DFT results

With DFT-r2SCAN, we obtain for ScPdZn [Cmcm] a nearest neighbours (Zn–Zn) of 2.63 Å, a nearest neighbours (Pd–Zn) of 2.65 Å and a nearest neighbours (Sc–Pd) of 2.77 Å.